First-principles data

crystal  symmetry  method  remark  result
Sr2SnS4  Ama2  G0W0 with the Bethe-Salpeter equation (from r2SCAN)  -  calculated G0W0+BSE optical gap 3.80 eV; lowest direct excitonic transition energy from G₀W₀ and the Bethe–Salpeter equation 3.80 eV; lowest singlet exciton binding energy based on G0W0 quasiparticle energies 0.407 eV
NaSnSbTe3  P3m1  G0W0 with the Wannier-Mott model (from r2SCAN)  with the binding by the Wannier-Mott model  calculated G0W0+BSE optical gap 0.84 eV; lowest direct excitonic transition energy from G₀W₀ and the Bethe–Salpeter equation 0.84 eV
rubidium indium molybdate  P-3m1  G0W0 with the Bethe-Salpeter equation (from r2SCAN)  -  calculated G0W0+BSE optical gap 4.44 eV; lowest direct excitonic transition energy from G₀W₀ and the Bethe–Salpeter equation 4.45 eV; calculated electron–hole binding energy counted in the optical gap E_opt 2.50 eV
Ag3AsSe4  Pmn21  G0W0 with the Wannier-Mott model (from r2SCAN)  with the binding by the Wannier-Mott model  calculated G0W0+BSE optical gap 0.83 eV; lowest direct excitonic transition energy from G₀W₀ and the Bethe–Salpeter equation 0.90 eV
lanthanum oxytelluride  I4/mmm  G0W0 with the Bethe-Salpeter equation (from r2SCAN)  estimated for the indirect exciton, with the direct one at 3.68 eV  calculated G0W0+BSE optical gap 3.09 eV
boron diselenide  P2_1/c  G0W0 with the Bethe-Salpeter equation (from r2SCAN)  estimated for the indirect exciton, with the direct one at 2.56 eV  calculated G0W0+BSE optical gap 2.49 eV
ordered Ba0.2Sr0.8O  R-3m  G0W0 with the Bethe-Salpeter equation (from r2SCAN)  -  calculated G0W0+BSE optical gap 4.32 eV; lowest direct excitonic transition energy from G₀W₀ and the Bethe–Salpeter equation 4.38 eV; calculated electron–hole binding energy counted in the optical gap E_opt 0.60 eV
KLiSi2O5  P21  G0W0 with the Bethe-Salpeter equation (from r2SCAN)  -  calculated G0W0+BSE optical gap 7.15 eV; lowest direct excitonic transition energy from G₀W₀ and the Bethe–Salpeter equation 7.25 eV; calculated electron–hole binding energy counted in the optical gap E_opt 1.18 eV
ordered Mg0.5Cd0.5Se  P-4m2  G0W0 with the Wannier-Mott model (from r2SCAN)  with the binding by the Wannier-Mott model  calculated G0W0+BSE optical gap 3.02 eV; lowest direct excitonic transition energy from G₀W₀ and the Bethe–Salpeter equation 3.02 eV
Ca2ZnO3  Cmc2_1  G0W0 with the Bethe-Salpeter equation (from r2SCAN)  estimated for the indirect exciton, with the direct one at 4.37 eV  calculated G0W0+BSE optical gap 4.23 eV
SrCaGe  Pnma  G0W0 with the Wannier-Mott model (from r2SCAN)  with the binding by the Wannier-Mott model  calculated G0W0+BSE optical gap 1.01 eV; lowest direct excitonic transition energy from G₀W₀ and the Bethe–Salpeter equation 1.03 eV
BaSn3S4  P2_1/m  G0W0 with the Wannier-Mott model (from r2SCAN)  with the binding by the Wannier-Mott model  calculated G0W0+BSE optical gap 1.72 eV; lowest direct excitonic transition energy from G₀W₀ and the Bethe–Salpeter equation 1.72 eV